Calculated properties

[DFT (PBEsol)] Mg3CdH2F6 (C2/m): mean bond length at the F site for 3-fold coordination = 2.063 Å, mean bond length at the H site for 3-fold coordination = 2.038 Å